First-principles data

zinc-blende CdS (space group F-43m), at 2 GPa by DFT (PBEsol) → calculated electronic band gap 1.0 eV [measured: CdS (sphalerite, F-43m) at ambient pressure: band gap 2.42 eV (298 K)]
Cd2HgS3 (space group P3m1) by PBEsol0 → calculated Eg^dir 1.615 eV